DFT results

Within r2SCAN meta-GGA, a crystalline Nb3MoC4 electrode on hafnium silicate, with 2 O/nm² at the interface (remark: a learned potential made the glass; this method failed its lab check) is found to have an effective gate work function φ_m,eff of 5.552 eV.